Q: What does r2SCAN+rVV10 give for tetragonal P42/nmc HfO2 co-doped with Al on 6.25% of cation sites and H on 3.12% of anion sites (zero stress, one Hf30Al2O62H2 special quasirandom structure (SQS)) (remark: the tetragonal cell is distorted, and is tetragonal only on average; the cell is held, and may deform if free)?
A: The Born effective charge Z* of Al (average) is 3.24 e, the Born effective charge Z* of Hf (average) is 5.17 e, the Born effective charge Z* of O (average) is -2.58 e and the Born effective charge Z* of H (average) is -0.95 e.

Task: estimate the r2SCAN+rVV10 result for tetragonal (P42/nmc) Hf0.5Zr0.5O2 with Al on 3.12% of the cation sites and H on 1.56% of the anion sites (stress-free, one quasi-random Zr16Hf15AlO63H cell) (remark: the cell is held, and may deform if free).
Answer: Born effective charge Z* of Al (average) 3.23 e, Born effective charge Z* of Hf (average) 5.28 e, Born effective charge Z* of Zr (average) 5.38 e, Born effective charge Z* of O (average) -2.66 e and Born effective charge Z* of H (average) -0.96 e

Task: estimate the r2SCAN+rVV10 result for monoclinic (P21/c) Hf0.5Zr0.5O2 with Al on 12.5% of the cation sites and Mo on 6.25% of the cation sites (stress-free, one quasi-random Hf13Zr13Al4Mo2O64 cell).
Answer: Born effective charge Z* of Al (average) 3.40 e, Born effective charge Z* of Hf (average) 5.21 e, Born effective charge Z* of Zr (average) 5.23 e, Born effective charge Z* of Mo (average) 6.05 e and Born effective charge Z* of O (average) -2.52 e